Crystal & Functional & Remark & Energy change on adsorbing a free atom at the step's foot (negative if bound) [eV] \\
\hline
single Ru adatom at a square-microfaceted A step of Ru(0001) whose edge has Zn in every third site & GGA-PBEsol & the same calculation in r2SCAN+rVV10 missed its lab check on metal adatoms; the adatom is metastable, as it's lower once it enters or rearranges the surface; the added element's arrangement is assumed & -7.402 \\
a single Ir adatom at an A step (with a square microfacet), with In in every second site of its edge, of Ir(111) & r²SCAN+rVV10 & this method missed its lab check on metal adatoms; the adatom is metastable, as it's lower once it enters or rearranges the surface; the added element's arrangement is assumed & -6.916 \\